Formula	Symmetry	Case	Method	Remark	Result
triclinic CH7F5N6O2S	P-1	at 3 GPa	DFT (LDA)	doubtful	hole conductivity effective mass (directional harmonic mean) 9.325 m_0
tetragonal MgHg2Be2S5	I-4m2	-	revTPSS	-	electron effective mass m* 0.19 m_0